Simulation summary

* Si(100)-(2×1) slab fully Cl-capped at the dimers, one Cl per dimer atom, etch step (*Si)2SiCl2 + Cl2(g) → (*Si)SiCl3 + *SiCl (Cl2 breaking the Si-Si back bond; once the site has reacted with 1 Cl2), 1.18 nm² surface cell: transition-state theory on ωB97M-V//r2SCAN+rVV10 with a CCSD(T) cluster correction (remark: r2SCAN+rVV10 missed its lab check on barriers; a lower path may exist; includes the strain of a crowded layer) base-10 logarithm of the forward rate per unoccupied site in s⁻¹, from the gas at 1 Torr, 25 °C -7.2, base-10 logarithm of the forward rate per unoccupied site in s⁻¹, from the gas at 1 Torr, 250 °C -3.2, base-10 logarithm of the forward rate per unoccupied site in s⁻¹, from the gas at 1 Torr, 600 °C -0.9, log10 of the surface reaction rate constant in s⁻¹ at 25 °C, from the adsorbed state -0.7, log10 of the surface reaction rate constant in s⁻¹ at 250 °C, from the adsorbed state 4.6
* (101)-oriented alpha-cristobalite SiO2 with a silanol number of 4.9 OH/nm2 (all single silanols), reaction O-SiH2(NEt2)* + NH2 → O-SiH(NEt2)* + NH3 (hydrogen abstraction by a radical; following O-H* + SiH2(NEt2)2 → O-SiH2(NEt2)* + HNEt2; the grafted Si is bonded to one O of the surface), 1.63 nm² supercell: transition-state theory on HSE06-D3(BJ)//r2SCAN+rVV10 with a ωB97M-V cluster correction (remark: not checked against measurements; depends by tenths of an eV on whether the radical is hydrogen-bonded; depends on whether the radical takes a hydrogen bond) log10 of the gas-surface reaction rate per available site (s⁻¹) at a reactant partial pressure of 1 Torr and 100 °C 3.3, log10 of the gas-surface reaction rate per available site (s⁻¹) at a reactant partial pressure of 1 Torr and 200 °C 3.0, log10 of the gas-surface reaction rate per available site (s⁻¹) at a reactant partial pressure of 1 Torr and 300 °C 2.9, log10 of the gas-surface reaction rate per available site (s⁻¹) at a reactant partial pressure of 1 Torr and 400 °C 2.8, base-10 logarithm of the forward reaction rate constant (s⁻¹) from the adsorbed complex at 100 °C 9.1, base-10 logarithm of the forward reaction rate constant (s⁻¹) from the adsorbed complex at 200 °C 9.7
* otherwise H-covered Si(110), reaction GeH4(g) → GeH3* + H* (dissociative adsorption) at two bonded surface atoms (bare Ge and bare Ge), 1.25 nm² cell: transition-state theory on r2SCAN+rVV10 (remark: this method missed its lab check on barriers) log10 of the rate in s⁻¹ per unoccupied site for gas-phase reactant at 1 Torr crossing the barrier at 400 °C -0.5, log10 of the rate in s⁻¹ per unoccupied site for gas-phase reactant at 1 Torr crossing the barrier at 600 °C 0.4, log10 of the rate in s⁻¹ per unoccupied site for gas-phase reactant at 1 Torr crossing the barrier at 800 °C 1.0, log10 of the rate in s⁻¹ per unoccupied site for gas-phase reactant at 1 Torr crossing the barrier at 1000 °C 1.4, log10 of the surface reaction rate constant in s⁻¹, starting from the adsorbed state, at 400 °C 6.7, log10 of the surface reaction rate constant in s⁻¹, starting from the adsorbed state, at 600 °C 8.0